Computed values

Within PBEsol, K2In2AsP (P-1) (remark: doubtful: it relaxed to a cell whose proportions differ from the given one's by over 8%) is found to have an energy of formation of -0.40 eV per atom.
Within r²SCAN, ordered BaMnAl$_{0.5}$In$_{2.5}$ (I4/mmm) (remark: not the ground state) is found to have an energy of formation of -0.22 eV per atom.